First-principles data

BaMgAu (P-62m), (10-10) surface, 21.0 Å thick layer by rMS-RPBEl => density of states within about 0.2 eV of the Fermi energy 0.743 states/eV per atom
TiAl8 (I4/mmm), (100) surface, 8.6 Å thick layer by MVS (remark: doubtful) => density of states within about 0.2 eV of the Fermi energy 0.582 states/eV per atom